We ran r²SCAN on a Σ5 (001) twist bicrystal of bcc Mo with Al at the interface (taking the place of molybdenum atoms, 1.01 solute atoms per square nanometre) and found that its shortest Al-Mo distance is 2.56 Å and its expansion normal to the boundary, relative to the clean one is -0.01 Å.